Relaxed structures from a DFT study of CH3CHOH adsorbed on Mo(110) precovered with 1.7 PhEt per nm²

They can include metastable forms and reference structures, such as a clean host or a free molecule. Learned potentials proposed many of the starting structures, and made any amorphous part.

A slab (C26H35Mo100O), relaxed in rev-vdW-DF2 with the first 50 atoms held:
162
Lattice="13.6343 0 0 -4.5448 12.8545 0 0 0 25" pbc="T T F"
Mo 0 0 6
Mo 2.727 0 6
Mo 5.454 0 6
Mo 8.181 0 6
Mo 10.907 0 6
Mo -0.909 2.571 6
Mo 1.818 2.571 6
Mo 4.545 2.571 6
Mo 7.272 2.571 6
Mo 9.998 2.571 6
Mo -1.818 5.142 6
Mo 0.909 5.142 6
Mo 3.636 5.142 6
Mo 6.363 5.142 6
Mo 9.089 5.142 6
Mo -2.727 7.713 6
Mo 0 7.713 6
Mo 2.727 7.713 6
Mo 5.454 7.713 6
Mo 8.181 7.713 6
Mo -3.636 10.284 6
Mo -0.909 10.284 6
Mo 1.818 10.284 6
Mo 4.545 10.284 6
Mo 7.272 10.284 6
Mo 0.909 1.286 8.226
Mo 3.636 1.286 8.226
Mo 6.363 1.286 8.226
Mo 9.089 1.286 8.226
Mo 11.816 1.286 8.226
Mo 0 3.856 8.226
Mo 2.727 3.856 8.226
Mo 5.454 3.856 8.226
Mo 8.181 3.856 8.226
Mo 10.907 3.856 8.226
Mo -0.909 6.427 8.226
Mo 1.818 6.427 8.226
Mo 4.545 6.427 8.226
Mo 7.272 6.427 8.226
Mo 9.999 6.427 8.226
Mo -1.818 8.998 8.226
Mo 0.909 8.998 8.226
Mo 3.636 8.998 8.226
Mo 6.363 8.998 8.226
Mo 9.089 8.998 8.226
Mo -2.727 11.569 8.226
Mo 0 11.569 8.226
Mo 2.727 11.569 8.226
Mo 5.454 11.569 8.226
Mo 8.181 11.569 8.226
Mo 2.729 0.008 10.44
Mo 8.193 0.011 10.441
Mo 4.539 2.559 10.45
Mo 6.372 5.139 10.433
Mo 0 7.711 10.431
Mo 2.706 7.724 10.446
Mo 8.176 7.711 10.422
Mo -3.636 10.288 10.432
Mo 1.821 10.283 10.444
Mo -4.524 12.853 10.45
Mo 1.82 2.571 10.458
Mo 7.248 2.575 10.463
Mo 9.973 2.587 10.479
Mo 12.711 2.576 10.462
Mo -1.809 5.14 10.461
Mo 0.912 5.149 10.464
Mo 3.648 5.13 10.455
Mo 9.092 5.145 10.476
Mo 5.446 7.723 10.479
Mo 10.901 7.71 10.468
Mo -0.902 10.281 10.477
Mo 4.535 10.303 10.453
Mo 7.281 10.257 10.457
Mo 0.927 12.847 10.479
Mo 6.384 12.835 10.468
Mo 1.845 6.411 12.549
Mo 0.877 1.268 12.596
Mo 3.641 1.284 12.567
Mo 6.387 1.292 12.591
Mo 9.11 1.278 12.581
Mo 11.798 1.268 12.57
Mo 0.016 3.793 12.602
Mo 2.692 3.845 12.615
Mo 4.513 6.424 12.573
Mo 9.985 6.412 12.559
Mo -0.945 6.462 12.641
Mo -1.797 8.943 12.58
Mo 6.364 9.018 12.569
Mo -0.033 11.6 12.589
Mo 5.44 11.57 12.581
Mo 5.419 3.874 12.703
Mo 10.975 3.876 12.732
Mo 7.292 6.397 12.664
Mo 0.934 9.006 12.699
Mo 3.668 8.977 12.743
Mo 9.088 9.014 12.675
Mo -2.73 11.555 12.68
Mo 2.723 11.571 12.712
Mo 8.194 3.821 12.76
Mo 8.168 11.58 12.754
C -1.121 4.387 14.504
C 5.572 5.531 14.588
C -2.996 9.746 14.631
C 1.156 10.744 14.597
C 6.642 3.319 14.687
H 10.333 3.895 14.693
O -0.889 5.838 14.82
C 8.187 10.034 14.82
C 3.608 10.547 14.801
C -3.959 12.027 14.785
H -0.209 3.838 14.862
C 7.954 3.934 14.927
C 5.404 4.09 14.857
C 8.03 5.383 14.911
H 4.683 6.147 14.855
C 6.858 6.197 14.852
C 2.173 8.509 14.887
H -2.139 9.091 14.898
C 3.502 9.094 14.921
C 9.326 9.155 14.867
C 0.993 9.318 14.888
C -2.795 11.176 14.852
H 0.277 11.372 14.867
C 2.444 11.408 14.876
C 8.308 11.494 14.917
H 6.578 2.277 15.031
H 2.474 3.832 15.001
H 0.075 5.929 15
H 0.71 0.209 15.136
H 2.089 7.469 15.227
H 7.223 9.624 15.159
H 4.551 10.98 15.158
C 11.308 3.922 15.285
H 8.955 5.836 15.287
H 6.866 7.181 15.33
H 9.242 8.179 15.35
H 4.301 8.552 15.436
H 0.087 8.953 15.377
H -1.907 11.529 15.381
H 8.665 3.37 15.536
H 6.156 0.385 15.588
H 11.938 0.468 15.558
H 6.315 11.934 15.596
H 7.931 0.314 15.674
H 11.447 2.907 15.682
H 4.394 2.468 15.804
C 7.35 12.247 15.818
C 2.463 12.579 15.832
C 4.448 3.568 15.913
C 3.036 4.132 15.914
H 3.02 5.232 15.968
H 11.084 4.624 16.106
H 2.46 3.739 16.767
H 4.905 3.761 16.906
C 7.653 12.047 17.308
C 2.362 12.137 17.299
H 1.442 11.558 17.472
H 7.583 10.983 17.584
H 3.216 11.501 17.577
H 8.67 12.389 17.553
H 6.943 12.608 17.935
H 6.894 0.152 17.974

A slab (C26H35Mo100O), relaxed in rev-vdW-DF2 with the first 50 atoms held:
162
Lattice="13.6343 0 0 -4.5448 12.8545 0 0 0 25" pbc="T T F"
Mo 0 0 6
Mo 2.727 0 6
Mo 5.454 0 6
Mo 8.181 0 6
Mo 10.907 0 6
Mo -0.909 2.571 6
Mo 1.818 2.571 6
Mo 4.545 2.571 6
Mo 7.272 2.571 6
Mo 9.998 2.571 6
Mo -1.818 5.142 6
Mo 0.909 5.142 6
Mo 3.636 5.142 6
Mo 6.363 5.142 6
Mo 9.089 5.142 6
Mo -2.727 7.713 6
Mo 0 7.713 6
Mo 2.727 7.713 6
Mo 5.454 7.713 6
Mo 8.181 7.713 6
Mo -3.636 10.284 6
Mo -0.909 10.284 6
Mo 1.818 10.284 6
Mo 4.545 10.284 6
Mo 7.272 10.284 6
Mo 0.909 1.286 8.226
Mo 3.636 1.286 8.226
Mo 6.363 1.286 8.226
Mo 9.089 1.286 8.226
Mo 11.816 1.286 8.226
Mo 0 3.856 8.226
Mo 2.727 3.856 8.226
Mo 5.454 3.856 8.226
Mo 8.181 3.856 8.226
Mo 10.907 3.856 8.226
Mo -0.909 6.427 8.226
Mo 1.818 6.427 8.226
Mo 4.545 6.427 8.226
Mo 7.272 6.427 8.226
Mo 9.999 6.427 8.226
Mo -1.818 8.998 8.226
Mo 0.909 8.998 8.226
Mo 3.636 8.998 8.226
Mo 6.363 8.998 8.226
Mo 9.089 8.998 8.226
Mo -2.727 11.569 8.226
Mo 0 11.569 8.226
Mo 2.727 11.569 8.226
Mo 5.454 11.569 8.226
Mo 8.181 11.569 8.226
Mo 4.559 2.579 10.424
Mo 12.717 2.566 10.445
Mo 0.905 5.147 10.436
Mo 6.366 5.131 10.436
Mo 8.189 7.712 10.428
Mo 4.515 10.291 10.45
Mo 9.999 10.277 10.419
Mo 3.636 12.846 10.44
Mo 2.743 -0.001 10.458
Mo 5.458 0 10.485
Mo 10.896 0.021 10.451
Mo 1.819 2.573 10.461
Mo 7.293 2.563 10.48
Mo 10.009 2.581 10.454
Mo 3.633 5.148 10.463
Mo 9.075 5.142 10.46
Mo 11.808 5.135 10.478
Mo -2.718 7.71 10.479
Mo 0.022 7.704 10.462
Mo 2.734 7.725 10.451
Mo 5.461 7.703 10.455
Mo -0.913 10.278 10.475
Mo 1.798 10.281 10.466
Mo 7.264 10.291 10.467
Mo -4.542 12.845 10.456
Mo 0.873 1.295 12.561
Mo 6.321 1.321 12.593
Mo 11.832 1.27 12.594
Mo 2.792 3.797 12.584
Mo 10.896 3.842 12.573
Mo 5.47 3.868 12.578
Mo 8.194 3.857 12.595
Mo 4.546 6.419 12.582
Mo -1.821 8.978 12.563
Mo 0.872 9.004 12.607
Mo 3.661 8.986 12.565
Mo 6.332 9.005 12.559
Mo -2.721 11.601 12.619
Mo 8.221 11.567 12.568
Mo 3.602 1.306 12.664
Mo 9.085 1.275 12.701
Mo 0.019 3.867 12.688
Mo -0.9 6.415 12.746
Mo 1.843 6.419 12.665
Mo 7.277 6.443 12.681
Mo 9.092 8.995 12.684
Mo -0.069 11.536 12.682
Mo 2.727 11.571 12.699
Mo 5.502 11.551 12.729
Mo 10.001 6.42 12.755
C 7.561 0.469 14.584
C 1.674 4.557 14.596
C 7.418 8.2 14.585
H -2.429 11.985 14.576
C -1.277 12.061 14.553
C 10.016 0.282 14.771
O 3.384 0.7 14.821
H 2.533 3.884 14.833
C 8.423 5.968 14.819
H 6.528 8.824 14.833
H 6.678 1.096 14.859
C 8.847 1.139 14.86
C 0.356 3.99 14.87
C -0.751 4.901 14.869
C 1.916 5.967 14.883
C -0.548 6.343 14.936
C 9.755 6.555 14.934
C 7.222 6.769 14.857
C 9.866 8.003 14.892
C 8.706 8.84 14.865
H 0.487 9.016 14.94
C 4.044 11.091 14.874
C 5.366 11.684 14.908
C 2.858 11.894 14.873
C 0.816 6.863 14.957
H 10.967 0.719 15.117
H 4.279 0.856 15.191
H 11.916 4.516 15.21
H 8.331 4.937 15.177
H -2.83 8.445 15.245
H 3.962 10.051 15.216
H 0.263 3.012 15.345
H 2.879 6.269 15.301
H 5.124 6.816 15.292
H 8.742 9.831 15.323
H -1.31 6.936 15.448
H 2.128 8.486 15.407
H 6.173 11.146 15.413
H 1.963 11.524 15.375
H 8.011 2.979 15.54
H 10.506 5.99 15.491
C 1.059 8.241 15.52
H 5.892 5.237 15.554
H 9.783 2.901 15.655
C 6.04 6.324 15.686
C 8.857 2.317 15.806
H -1.193 10.288 15.772
C -0.902 11.345 15.845
H 0.179 11.379 16.049
H -1.427 11.794 16.709
C 0.657 8.365 16.997
H -0.424 8.219 17.141
C 6.199 6.663 17.175
C 8.732 1.892 17.275
H 6.315 7.747 17.324
H 7.804 1.324 17.442
H 0.921 9.355 17.396
H 9.575 1.249 17.569
H 7.09 6.17 17.592
H 1.182 7.602 17.593
H 5.322 6.33 17.752
H 8.72 2.768 17.942

A slab (C26H35Mo100O), relaxed in rev-vdW-DF2 with the first 50 atoms held:
162
Lattice="13.6343 0 0 -4.5448 12.8545 0 0 0 25" pbc="T T F"
Mo 0 0 6
Mo 2.727 0 6
Mo 5.454 0 6
Mo 8.181 0 6
Mo 10.907 0 6
Mo -0.909 2.571 6
Mo 1.818 2.571 6
Mo 4.545 2.571 6
Mo 7.272 2.571 6
Mo 9.998 2.571 6
Mo -1.818 5.142 6
Mo 0.909 5.142 6
Mo 3.636 5.142 6
Mo 6.363 5.142 6
Mo 9.089 5.142 6
Mo -2.727 7.713 6
Mo 0 7.713 6
Mo 2.727 7.713 6
Mo 5.454 7.713 6
Mo 8.181 7.713 6
Mo -3.636 10.284 6
Mo -0.909 10.284 6
Mo 1.818 10.284 6
Mo 4.545 10.284 6
Mo 7.272 10.284 6
Mo 0.909 1.286 8.226
Mo 3.636 1.286 8.226
Mo 6.363 1.286 8.226
Mo 9.089 1.286 8.226
Mo 11.816 1.286 8.226
Mo 0 3.856 8.226
Mo 2.727 3.856 8.226
Mo 5.454 3.856 8.226
Mo 8.181 3.856 8.226
Mo 10.907 3.856 8.226
Mo -0.909 6.427 8.226
Mo 1.818 6.427 8.226
Mo 4.545 6.427 8.226
Mo 7.272 6.427 8.226
Mo 9.999 6.427 8.226
Mo -1.818 8.998 8.226
Mo 0.909 8.998 8.226
Mo 3.636 8.998 8.226
Mo 6.363 8.998 8.226
Mo 9.089 8.998 8.226
Mo -2.727 11.569 8.226
Mo 0 11.569 8.226
Mo 2.727 11.569 8.226
Mo 5.454 11.569 8.226
Mo 8.181 11.569 8.226
Mo -0.888 2.572 10.446
Mo 4.552 2.566 10.44
Mo 6.367 5.138 10.43
Mo 0.008 7.707 10.439
Mo 2.72 7.73 10.446
Mo 1.831 10.292 10.446
Mo 4.542 10.271 10.437
Mo -1.816 12.838 10.443
Mo 6.366 12.847 10.438
Mo 5.436 -0.001 10.459
Mo 8.171 0.002 10.473
Mo 13.627 0.013 10.469
Mo 1.835 2.55 10.47
Mo 7.26 2.588 10.451
Mo 10.017 2.562 10.46
Mo 0.889 5.139 10.45
Mo 3.631 5.144 10.471
Mo 9.084 5.145 10.476
Mo 11.811 5.133 10.454
Mo -2.718 7.706 10.48
Mo 5.468 7.701 10.464
Mo 8.194 7.706 10.453
Mo -0.895 10.27 10.473
Mo 7.259 10.288 10.465
Mo 9.982 10.299 10.458
Mo 4.56 6.435 12.542
Mo 6.33 9.019 12.549
Mo 0.926 1.252 12.591
Mo 9.077 1.321 12.581
Mo 0.013 3.831 12.568
Mo 8.207 3.828 12.591
Mo 10.913 3.846 12.58
Mo 2.707 3.86 12.572
Mo 10.028 6.395 12.634
Mo -1.849 9.02 12.595
Mo 3.637 8.991 12.593
Mo 9.077 8.963 12.631
Mo -2.703 11.555 12.577
Mo 0.014 11.56 12.591
Mo 2.728 11.552 12.566
Mo 3.655 1.298 12.716
Mo 6.391 1.256 12.748
Mo 11.815 1.267 12.698
Mo 5.487 3.858 12.682
Mo -0.861 6.43 12.692
Mo 1.867 6.4 12.739
Mo 7.289 6.436 12.693
Mo 0.911 8.986 12.69
Mo 8.212 11.527 12.748
Mo 5.46 11.563 12.684
C 8.625 7.235 14.461
C 10.241 0.547 14.584
C 3.871 3.066 14.581
H 6.525 6.396 14.637
C -0.632 8.17 14.58
H 8.939 8.288 14.723
C 12.673 0.275 14.832
C 4.904 0.844 14.828
H 9.37 1.2 14.835
H 2.978 3.683 14.84
C 1.826 8.024 14.775
H -1.533 8.774 14.85
C 11.541 1.175 14.868
C 6.227 1.448 14.933
C 3.692 1.635 14.879
C 6.322 2.896 14.893
C 5.153 3.719 14.87
H 9.519 5.492 14.859
C 0.428 5.96 14.907
O 9.776 6.45 14.946
C 1.741 6.57 14.92
C -0.765 6.743 14.878
C 0.643 8.863 14.851
C 6.636 11.134 14.914
C 7.975 11.686 14.943
C 5.486 11.979 14.873
H 2.77 8.477 15.12
H -0.005 0.679 15.18
H 7.265 3.34 15.235
H 0.357 4.92 15.247
C 7.359 6.9 15.238
H 0.282 12.669 15.193
H 10.868 3.161 15.334
H -1.68 6.367 15.334
H 6.508 10.104 15.261
H 4.552 11.645 15.332
H 7.017 0.886 15.439
H 5.162 4.696 15.358
H 2.562 6.043 15.414
H 8.773 11.113 15.421
H 1.667 1.781 15.529
H -0.215 10.708 15.49
H 12.6 2.89 15.595
H 1.557 10.643 15.633
H 2.354 0.146 15.664
C 11.606 2.423 15.719
H 6.883 7.796 15.665
C 2.578 1.219 15.812
C 0.631 10.055 15.779
H 7.582 6.185 16.048
C 11.334 2.144 17.203
C 2.911 1.493 17.285
H 10.333 1.707 17.345
C 0.484 9.653 17.253
H 3.123 2.561 17.447
H -0.445 9.084 17.412
H 3.799 0.923 17.599
H 12.07 1.433 17.607
H 1.324 9.018 17.573
H 11.388 3.07 17.796
H 2.072 1.209 17.939
H 0.457 10.54 17.904

A slab (C26H35Mo100O), relaxed in rev-vdW-DF2 with the first 50 atoms held:
162
Lattice="13.6343 0 0 -4.5448 12.8545 0 0 0 25" pbc="T T F"
Mo 0 0 6
Mo 2.727 0 6
Mo 5.454 0 6
Mo 8.181 0 6
Mo 10.907 0 6
Mo -0.909 2.571 6
Mo 1.818 2.571 6
Mo 4.545 2.571 6
Mo 7.272 2.571 6
Mo 9.998 2.571 6
Mo -1.818 5.142 6
Mo 0.909 5.142 6
Mo 3.636 5.142 6
Mo 6.363 5.142 6
Mo 9.089 5.142 6
Mo -2.727 7.713 6
Mo 0 7.713 6
Mo 2.727 7.713 6
Mo 5.454 7.713 6
Mo 8.181 7.713 6
Mo -3.636 10.284 6
Mo -0.909 10.284 6
Mo 1.818 10.284 6
Mo 4.545 10.284 6
Mo 7.272 10.284 6
Mo 0.909 1.286 8.226
Mo 3.636 1.286 8.226
Mo 6.363 1.286 8.226
Mo 9.089 1.286 8.226
Mo 11.816 1.286 8.226
Mo 0 3.856 8.226
Mo 2.727 3.856 8.226
Mo 5.454 3.856 8.226
Mo 8.181 3.856 8.226
Mo 10.907 3.856 8.226
Mo -0.909 6.427 8.226
Mo 1.818 6.427 8.226
Mo 4.545 6.427 8.226
Mo 7.272 6.427 8.226
Mo 9.999 6.427 8.226
Mo -1.818 8.998 8.226
Mo 0.909 8.998 8.226
Mo 3.636 8.998 8.226
Mo 6.363 8.998 8.226
Mo 9.089 8.998 8.226
Mo -2.727 11.569 8.226
Mo 0 11.569 8.226
Mo 2.727 11.569 8.226
Mo 5.454 11.569 8.226
Mo 8.181 11.569 8.226
Mo 2.719 0.006 10.431
Mo 8.194 0.003 10.431
Mo 4.532 2.571 10.441
Mo 6.364 5.157 10.437
Mo 0.002 7.708 10.425
Mo 8.163 7.708 10.431
Mo 1.821 10.285 10.437
Mo 9.994 10.292 10.434
Mo 0.018 0.001 10.462
Mo 5.447 0.003 10.473
Mo 1.825 2.556 10.466
Mo 7.26 2.576 10.467
Mo 9.993 2.57 10.451
Mo 12.708 2.581 10.462
Mo -1.811 5.143 10.459
Mo 0.928 5.14 10.486
Mo 3.656 5.138 10.46
Mo 9.099 5.129 10.468
Mo 2.705 7.72 10.456
Mo 5.421 7.734 10.488
Mo 10.902 7.716 10.459
Mo -0.912 10.289 10.471
Mo 4.534 10.3 10.455
Mo 7.279 10.263 10.463
Mo 6.381 12.835 10.476
Mo 0.869 1.295 12.578
Mo 6.426 1.276 12.574
Mo 9.088 1.31 12.587
Mo 11.781 1.274 12.574
Mo -0.028 3.811 12.604
Mo 8.19 3.853 12.576
Mo 1.837 6.447 12.563
Mo 4.557 6.415 12.588
Mo 7.281 6.42 12.56
Mo 9.961 6.425 12.56
Mo -0.959 6.469 12.634
Mo -1.802 8.942 12.567
Mo 6.371 9.001 12.589
Mo -0.031 11.583 12.565
Mo 5.439 11.563 12.576
Mo 3.639 1.312 12.685
Mo 5.451 3.854 12.687
Mo 10.94 3.877 12.746
Mo 0.921 9.015 12.689
Mo 9.088 8.997 12.687
Mo -2.746 11.557 12.68
Mo 2.724 11.564 12.69
Mo 2.676 3.874 12.765
Mo 3.648 8.985 12.774
Mo 8.163 11.599 12.754
C -1.198 4.395 14.525
C 5.307 2.154 14.584
C -2.988 9.702 14.586
C 1.116 10.747 14.645
H 10.223 3.973 14.72
H 6.2 1.537 14.834
C 4.294 4.384 14.818
O -0.949 5.848 14.824
C 2.162 8.511 14.804
H -2.109 9.069 14.844
C 8.207 9.911 14.841
C 3.581 10.552 14.819
C 4.021 1.509 14.871
C 2.862 2.345 14.92
C 5.496 3.586 14.861
H -0.302 3.837 14.899
C 2.967 3.789 14.948
C 9.359 9.047 14.87
C 3.512 9.086 14.934
C 0.967 9.315 14.874
C -2.81 11.134 14.862
H 0.233 11.361 14.905
C 2.408 11.385 14.873
C 8.32 11.359 14.939
C -3.991 11.946 14.897
H 0.011 5.936 15.014
H 2.08 7.467 15.147
H 4.387 5.423 15.159
H 7.258 9.476 15.179
H 4.522 11.001 15.167
H 0.64 0.122 15.257
H 1.925 1.916 15.286
H 7.604 3.561 15.284
C 11.213 3.957 15.303
H 10.083 7.06 15.256
H 4.001 0.542 15.378
H 0.082 8.927 15.383
H -1.916 11.476 15.386
H 7.511 11.921 15.41
H 2.463 12.351 15.377
H 2.194 4.355 15.474
H 6.823 5.136 15.516
H 8.344 7.277 15.527
H 11.321 2.935 15.689
C 6.684 4.051 15.672
H 4.495 7.332 15.692
C 9.327 7.763 15.667
H 5.494 8.777 15.699
C 4.471 8.415 15.897
H 11.012 4.662 16.128
C 6.534 3.748 17.169
C 9.598 7.986 17.161
H 6.424 2.666 17.345
H 10.589 8.439 17.319
C 4.106 8.663 17.367
H 5.643 4.247 17.58
H 3.098 8.279 17.592
H 8.846 8.661 17.598
H 4.111 9.739 17.597
H 7.412 4.097 17.733
H 9.567 7.035 17.715
H 4.819 8.165 18.041

A slab (C24H30Mo100), relaxed in rev-vdW-DF2 with the first 50 atoms held:
154
Lattice="13.6343 0 0 -4.5448 12.8545 0 0 0 25" pbc="T T F"
Mo 0 0 6
Mo 2.727 0 6
Mo 5.454 0 6
Mo 8.181 0 6
Mo 10.907 0 6
Mo -0.909 2.571 6
Mo 1.818 2.571 6
Mo 4.545 2.571 6
Mo 7.272 2.571 6
Mo 9.998 2.571 6
Mo -1.818 5.142 6
Mo 0.909 5.142 6
Mo 3.636 5.142 6
Mo 6.363 5.142 6
Mo 9.089 5.142 6
Mo -2.727 7.713 6
Mo 0 7.713 6
Mo 2.727 7.713 6
Mo 5.454 7.713 6
Mo 8.181 7.713 6
Mo -3.636 10.284 6
Mo -0.909 10.284 6
Mo 1.818 10.284 6
Mo 4.545 10.284 6
Mo 7.272 10.284 6
Mo 0.909 1.286 8.226
Mo 3.636 1.286 8.226
Mo 6.363 1.286 8.226
Mo 9.089 1.286 8.226
Mo 11.816 1.286 8.226
Mo 0 3.856 8.226
Mo 2.727 3.856 8.226
Mo 5.454 3.856 8.226
Mo 8.181 3.856 8.226
Mo 10.907 3.856 8.226
Mo -0.909 6.427 8.226
Mo 1.818 6.427 8.226
Mo 4.545 6.427 8.226
Mo 7.272 6.427 8.226
Mo 9.999 6.427 8.226
Mo -1.818 8.998 8.226
Mo 0.909 8.998 8.226
Mo 3.636 8.998 8.226
Mo 6.363 8.998 8.226
Mo 9.089 8.998 8.226
Mo -2.727 11.569 8.226
Mo 0 11.569 8.226
Mo 2.727 11.569 8.226
Mo 5.454 11.569 8.226
Mo 8.181 11.569 8.226
Mo 2.729 0 10.444
Mo 4.552 2.571 10.434
Mo 0.903 5.145 10.441
Mo 6.366 5.131 10.433
Mo 8.188 7.712 10.428
Mo -3.63 10.278 10.427
Mo 4.519 10.291 10.45
Mo 3.64 12.851 10.443
Mo 10.901 0.02 10.454
Mo 1.812 2.575 10.47
Mo 7.293 2.564 10.479
Mo 10.008 2.58 10.456
Mo 12.721 2.561 10.453
Mo 3.63 5.148 10.466
Mo 9.074 5.144 10.46
Mo 11.805 5.135 10.472
Mo -2.718 7.712 10.474
Mo 0.021 7.703 10.466
Mo 2.731 7.726 10.451
Mo 5.462 7.703 10.452
Mo -0.907 10.278 10.467
Mo 1.805 10.274 10.456
Mo 7.266 10.292 10.466
Mo 0.919 12.85 10.473
Mo -4.54 12.852 10.458
Mo 0.936 1.276 12.592
Mo 3.633 1.274 12.621
Mo 6.302 1.32 12.612
Mo 11.843 1.271 12.59
Mo 2.799 3.81 12.604
Mo 10.9 3.839 12.571
Mo 5.458 3.855 12.576
Mo 8.194 3.856 12.594
Mo 4.551 6.425 12.58
Mo -1.828 9.023 12.572
Mo 0.883 9.006 12.618
Mo 3.664 8.985 12.563
Mo 6.331 9.008 12.562
Mo -2.732 11.572 12.595
Mo -0.032 11.599 12.585
Mo 8.22 11.568 12.567
Mo 9.085 1.271 12.7
Mo 0.016 3.869 12.684
Mo -0.917 6.418 12.73
Mo 1.846 6.416 12.676
Mo 7.271 6.44 12.679
Mo 9.091 8.987 12.684
Mo 2.738 11.567 12.685
Mo 5.497 11.553 12.737
Mo 10.005 6.421 12.75
C 7.513 0.457 14.585
C 1.706 4.684 14.597
C 7.406 8.189 14.581
H 0.456 9.134 14.731
C 9.966 0.268 14.803
H 2.584 4.038 14.845
C 8.413 5.961 14.826
H 6.513 8.813 14.826
H 6.621 1.074 14.856
C 8.799 1.125 14.864
C 0.403 4.068 14.855
C -0.732 4.945 14.853
C 1.899 6.098 14.897
C -0.577 6.394 14.919
C 9.743 6.551 14.932
C 7.213 6.759 14.856
C 0.766 6.962 14.936
C 9.853 7.999 14.896
C 8.691 8.832 14.864
C 3.988 11.08 14.883
C 5.312 11.671 14.92
C 2.807 11.885 14.875
H 10.914 0.702 15.154
H 11.95 4.532 15.206
H 8.324 4.929 15.182
H -2.846 8.448 15.247
H 3.906 10.038 15.218
H 2.848 6.44 15.315
H 5.11 6.798 15.27
H 8.724 9.822 15.324
H 1.886 11.52 15.334
H 0.347 3.101 15.358
H -1.357 6.958 15.432
C 0.959 8.377 15.418
H 2.036 8.607 15.423
H 6.117 11.128 15.422
H 7.959 2.975 15.509
H 5.879 5.221 15.539
H 10.499 5.983 15.477
H 9.731 2.898 15.641
C 6.024 6.309 15.673
C 8.802 2.317 15.793
H -0.74 8.587 16.791
C 0.356 8.673 16.797
H 0.608 9.695 17.114
C 6.166 6.647 17.163
C 8.662 1.915 17.267
H 6.28 7.731 17.314
H 7.731 1.353 17.433
H 0.751 7.968 17.545
H 9.502 1.276 17.581
H 7.054 6.154 17.59
H 5.284 6.313 17.73
H 8.646 2.802 17.919
